Q: What does HISS give for a Si substitutional on Ga (Si_Ga) (7-fold site) in Ca3Ni3Ga8 (P-1) (1 in 16)?
A: The near-Fermi-level density of states (DOS, window half-width ≈ 0.4 eV) is 0.236 states/eV per atom.